Calculated properties

| Formula | Symmetry | Case | Theory | Remark | Result |
|---|---|---|---|---|---|
| AgGa4Zn7 | P-3m1 | neutral gallium vacancy (V_{Ga}) (site 2 of 2), supercell size: 48 atoms, reference: pure elements | PET-MAD-S 1.6 (machine-learned potential) | doubtful: it relaxed to a cell whose proportions differ from the given one's by over 8% | ΔEf 0.17 eV |
| Mg4Sr5Zn | P4/mmm | (101) slab, 11.9 Å thick layer | MACE-MPA-0 (machine-learned potential) | - | surface energy γ 0.49 J/m^2 |
| Sc4BiS2 | P21/m | Pb substituting for Bi, 1 in 4 | r²SCAN | - | electronic density of states near the Fermi level (within about 0.4 eV) 0.575 states/eV per atom |
| Ba3O6Ti2 | I4/mmm | (101) slab, 3.9 Å thick layer | HSE06 | - | work function φ 2.42 eV |
| Cu4Pt5 | P1 | zinc-for-copper substitution (Zn_{Cu}) (site 1 of 4), 1 of 16 replaced | r²SCAN | - | substitutional energy -0.79 eV |
| Ta6Cr5Mn | Immm | - | SevenNet-0 (machine-learned potential) | - | frequency of the lowest Γ-point optical mode (negative values denote imaginary frequencies) 77.47 cm-1 |
| AgY3Zn2 | P4/mmm | (101) slab, 10.1 Å thick layer | HISS | - | theoretical Eg 0.00 eV |
| Fe2CoNi2 | R-3m | (0001) surface, 10.1 Å film | r²SCAN | - | average nearest-neighbor distance 2.461 Å; film thickness (nucleus to nucleus) 8.099 Å; shortest interatomic distance d_min 2.449 Å |
| CGe4Sn3 | R3m | - | revTPSS | - | mean atomic volume 23.9 Å³ per atom |
| Ge8Si3Sn | P3m1 | phosphorus-for-germanium substitution (P_{Ge}) (site 1 of 8), 1 of 32 replaced | r2SCAN+rVV10 | - | substitutional energy 0.42 eV |
| In4Rh3 | R-3m | - | PBEsol | - | bulk modulus B 141 GPa |
| TiAl3-type Pt3V | - | iridium-for-vanadium substitution (Ir_{V}), Ir doping level: 12.5% | PBEsol+DMFT | - | maximum PM-phase persistent d-shell moment 0.744 μ_B; highest instantaneous on-site magnetic moment of the d electrons 2.010 μ_B |
| monoclinic scandium oxide | - | chromium-for-scandium substitution (Cr_{Sc}) (site 3 of 3), 1 of 12 replaced | TASK | - | total magnetization of the cell 3 μ_B; maximum atom-resolved spin moment 3.035 μ_B |
| Ba4Mg2RhCu | P-6m2 | neutral Mg-on-Cu antisite, 32-atom cell | PBEsol | - | electronic density of states near the Fermi level (within about 0.4 eV) 1.002 states/eV per atom |
| CaCuS3Sc | Cmcm | yttrium-for-scandium substitution (Y_{Sc}), 1 of 6 replaced | r²SCAN | - | substitutional energy -0.49 eV |
| Hg3Te4Zn | R3m | (11-20) slab, 11.3 Å thick layer | r²SCAN | - | ionization potential 5.16 eV |
| beta-silicon nitride | - | rhodium-for-silicon substitution (Rh_{Si}), 1 of 18 replaced | PBEsol | - | substitutional energy 7.20 eV |
| MgTiZn | P4/nmm | indium-for-magnesium substitution (In_{Mg}), 1 of 8 replaced | HSE06 | - | substitutional energy 0.01 eV |
| BaBr2H | P2/m | neutral hydrogen vacancy (V_{H}), 32-atom host supercell | HSE06 | - | theoretical largest gap near EF 4.586 eV; theoretical energy of the lowest unoccupied state relative to the highest occupied state 4.586 eV; total magnetization of the cell 1 μ_B; maximum atom-resolved spin moment 0.900 μ_B |
| SrLaIn | - | (10-10) film, about 10 Å thick | HSE06 | - | theoretical Eg 0.00 eV |
| iron tetrachloride | Cmmm | neutral iron vacancy (V_{Fe}), 40-atom host supercell | HISS | doubtful | theoretical largest gap near EF 0.672 eV; theoretical energy of the lowest unoccupied state relative to the highest occupied state 0.672 eV; total magnetization of the cell 4 μ_B; maximum atom-resolved spin moment 3.663 μ_B |
| HfMn2Pt9 | P4/mmm | neutral manganese vacancy (V_{Mn}), 24-atom host supercell | mBEEF | - | electronic density of states near the Fermi level (within about 0.4 eV) 0.733 states/eV per atom; spin polarisation in the vicinity of the Fermi level 13.78 %; total magnetization of the cell 12.74 μ_B; maximum atom-resolved spin moment 4.187 μ_B |
| AgGe3Rh2Sc3 | Amm2 | - | r²SCAN | - | theoretical Eg 0.00 eV |
| Al3Mg3RhSi2 | P-62m | (10-10) slab, 5.8 Å thick layer | optB88-vdW | - | work function φ 4.47 eV |
| Cs2LiO4P | Cmc21 | - | r²SCAN | - | lattice constant a 5.833 Å; lattice parameter b 12.10 Å; unit cell dimension c 8.036 Å |
| Ba2Pt3CuGe4 | C222 | Ni substituting for Pt (4-fold site), 1 in 9 | MACE-MPA-0 (machine-learned potential) | - | substitutional energy 0.86 eV |
| Ba6PdAu2Ag | R3 | neutral Au vacancy (next to 6 Ba and 1 Pd), 30-atom cell, from the pure elements | r²SCAN | doubtful: it includes the strain energy of another functional's geometry | ΔEf 1.52 eV |
| AsSbSnZn | Cc | (010) slab, 12.9 Å thick layer | r²SCAN | - | ionization potential 4.86 eV |
| Ge4MoTi | Pmn21 | - | BEEF-vdW | - | electronic density of states near the Fermi level (within about 0.4 eV) 0.580 states/eV per atom |
| Y166 | P6/mmm | iron-for-manganese substitution (Fe_{Mn}), 1 of 18 replaced | r2SCAN+rVV10 | doubtful: it includes the strain energy of another functional's geometry | substitutional energy 0.23 eV |
| Cd3Pb4Se8Sn | Pm | neutral lead vacancy (V_{Pb}) (site 3 of 4), supercell size: 32 atoms, reference: pure elements | SCAN | doubtful: it includes the strain energy of another functional's geometry | ΔEf 1.89 eV |
| Fr2NiCl6 | Fm-3m | (110) surface, 3.6 Å film | r²SCAN | - | electron affinity χ 5.52 eV |